CdNaCsO2 [#12] by hybrid DFT (HSE06) → volume 19 Å³/atom
Na2GeBr4 [#65] by revTPSS → volume 29 Å³/atom
ordered Mg0.2Cd0.8S [#44] by PET-OMat-S (machine-learned potential) → volume 26 Å³/atom
WTa2 [#139] by DFT (LDA) → volume 16 Å³/atom
hexagonal Mn3Ge by HISS (remark: doubtful) → volume 17 Å³/atom
Ca2As2O7 [#2] by DFT (r2SCAN) → volume 13 Å³/atom
In2ZnS2Se2 [#1], P = 2 GPa by hybrid DFT (HSE06) → volume 25 Å³/atom
ordered Mg0.4Cd0.6O [#44] by DFT (LDA) → volume 14 Å³/atom